Calculated properties

rev-vdW-DF2 gives an ordered monolayer of the aminosilane C10H16F9NSi (O-H* + R-SiMe2(NMe2) → O-SiMe2R* + HNMe2, R = 1H,1H,2H,2H-perfluorohexyl) on α-cristobalite SiO2(101) surface with 4.9 single silanol groups per nm² (areal density 2.45 nm⁻², 2-molecule supercell) (remark: this kind of calculation missed its lab check; such changes were mostly too negative) a surface-dipole contribution to the work function change on coating (vacuum-level step, no band bending) of 0.17 eV.
r2SCAN+rVV10 on rev-vdW-DF2 geometries gives an ordered monolayer of the phosphonic acid C6H7O3P (R-PO(OH)2 → RPO3H* + H*, R = phenyl, H* on a surface anion) on bare (001) surface of the monoclinic polymorph of WO3 (areal density 1.84 nm⁻², 1-molecule supercell) (remark: this kind of calculation missed its lab check; such changes were mostly too negative; protons moved, so the layer isn't quite the equation's product) a surface-dipole contribution to the work function change on coating (vacuum-level step, no band bending) of -1.25 eV.
r2SCAN+rVV10 on rev-vdW-DF2 geometries gives an ordered monolayer of the carboxylic acid C12H24O2 (R-COOH → RCOO* + H*, R = undecyl, H* on a surface anion) on bare (101) surface of anatase TiO2 (areal density 5.17 nm⁻², 2-molecule supercell) (remark: this kind of calculation missed its lab check; such changes were mostly too negative) a surface-dipole contribution to the work function change on coating (vacuum-level step, no band bending) of -0.80 eV.
r2SCAN+rVV10 on rev-vdW-DF2 geometries predicts that an ordered monolayer of the alcohol C10H5F17O (R-OH → RO* + H*, R = 1H,1H,2H,2H-perfluorodecyl, H* on a surface anion) on clean (0001) facet of α-phase Al2O3 (areal density 2.56 nm⁻², 1-molecule supercell) (remark: this kind of calculation missed its lab check; such changes were mostly too negative) has a surface-dipole contribution to the work function change on coating (vacuum-level step, no band bending) of -0.18 eV.
optB88-vdW on rev-vdW-DF2 geometries gives an ordered monolayer of the sulfonic acid C4H10O3S (R-SO3H → RSO3* + H*, R = butyl, H* on a surface anion) on bare (-111) surface of the monoclinic polymorph of HfO2 (areal density 2.29 nm⁻², 1-molecule supercell) (remark: this kind of calculation missed its lab check; such changes were mostly too negative) a surface-dipole contribution to the work function change on coating (vacuum-level step, no band bending) of -1.34 eV.
rev-vdW-DF2 predicts that an ordered monolayer of the amine C18H39N (R-NH2 → RNH2*, R = octadecyl) on (0001) face of bare cobalt (areal density 4.76 nm⁻², 1-molecule supercell) (remark: this kind of calculation missed its lab check; such changes were mostly too negative) has a WF shift vs. uncoated substrate of -2.97 eV.
rev-vdW-DF2 gives an ordered monolayer of the thiol C12H10S (R-SH → RS* + ½ H2, R = biphenyl-4-yl) on (111) face of bare silver (areal density 3.47 nm⁻², 1-molecule supercell) (remark: this kind of calculation missed its lab check; without the metal adatoms that real thiolates bind; such changes were mostly too negative) a WF shift vs. uncoated substrate of -0.46 eV.
r2SCAN+rVV10 on rev-vdW-DF2 geometries gives an ordered monolayer of the thiol C6H6S (R-SH → RS* + ½ H2, R = phenyl) on bare Cu(100) (5.26 molecules per nm², 2 per cell) (remark: this kind of calculation missed its lab check; without the metal adatoms that real thiolates bind; such changes were mostly too negative) a WF shift vs. uncoated substrate of -1.66 eV.
r2SCAN+rVV10 on rev-vdW-DF2 geometries predicts that an ordered monolayer of the amine C8H19N (R-NH2 → RNH2*, R = octyl) on clean Cu2O(111) (areal density 4.84 nm⁻², 3-molecule supercell) (remark: this kind of calculation missed its lab check; such changes were mostly too negative; a non-stoichiometric surface may be more stable; not every molecule is bonded to the surface; includes a rearrangement of the surface) has a surface-dipole contribution to the work function change on coating (vacuum-level step, no band bending) of -2.58 eV.
r2SCAN+rVV10 on rev-vdW-DF2 geometries predicts that an ordered monolayer of the thiol C12H26S (R-SH → RS* + H*, R = dodecyl, H* on a surface anion) on bare wurtzite ZnO(10-10) (areal density 2.98 nm⁻², 1-molecule supercell) (remark: this kind of calculation missed its lab check; such changes were mostly too negative) has a surface-dipole contribution to the work function change on coating (vacuum-level step, no band bending) of -1.14 eV.
r2SCAN+rVV10 on rev-vdW-DF2 geometries gives an ordered monolayer of the phosphonic acid C12H24F3O3P (R-PO(OH)2 → RPO3H* + ½ H2, R = 12,12,12-trifluorododecyl) on bare Ru(0001) (4.54 molecules per nm², 2 per cell) (remark: this kind of calculation missed its lab check; such changes were mostly too negative) a WF shift vs. uncoated substrate of -1.15 eV.
optB88-vdW on rev-vdW-DF2 geometries gives an ordered monolayer of the thiol C8H18S (R-SH → RS* + ½ H2, R = octyl) on (110) face of bare tungsten (areal density 4.04 nm⁻², 2-molecule supercell) (remark: this kind of calculation missed its lab check; such changes were mostly too negative; noisy by about 0.05 eV) a WF shift vs. uncoated substrate of -2.00 eV.
rev-vdW-DF2 predicts that an ordered monolayer of the thiol C6H6S (R-SH → RS* + ½ H2, R = phenyl) on (110) face of bare molybdenum (areal density 3.58 nm⁻², 1-molecule supercell) (remark: this kind of calculation missed its lab check; such changes were mostly too negative) has a WF shift vs. uncoated substrate of -1.15 eV.
r2SCAN+rVV10 on rev-vdW-DF2 geometries gives an ordered monolayer of the phosphonic acid C12H27O3P (R-PO(OH)2 → RPO3H* + ½ H2, R = dodecyl) on (110) face of bare tantalum (areal density 3.72 nm⁻², 2-molecule supercell) (remark: this kind of calculation missed its lab check; such changes were mostly too negative) a WF shift vs. uncoated substrate of -2.92 eV.
r2SCAN+rVV10 on rev-vdW-DF2 geometries predicts that an ordered monolayer of the alkyne C12H5F17 (Ge-H* + R-C≡CH → Ge-CH=CHR*, R = 1H,1H,2H,2H-perfluorodecyl) on (2×1)-reconstructed Ge(100) surface with each dimer atom capped by a single H (areal density 3.13 nm⁻², 2-molecule supercell) (remark: this kind of calculation missed its lab check; such changes were mostly too negative) has a surface-dipole contribution to the work function change on coating (vacuum-level step, no band bending) of 0.85 eV.
BEEF-vdW on rev-vdW-DF2 geometries gives an ordered monolayer of the thiol C10H5F17S (R-SH → RS* + ½ H2, R = 1H,1H,2H,2H-perfluorodecyl) on clean TiN(100) (areal density 3.74 nm⁻², 2-molecule supercell) (remark: this kind of calculation missed its lab check; such changes were mostly too negative) a WF shift vs. uncoated substrate of 2.65 eV.